{"compound": "ScAlO3 perovskite", "space_group": "Pnma", "method": "PBE0", "calculated band gap [eV]": 7.38}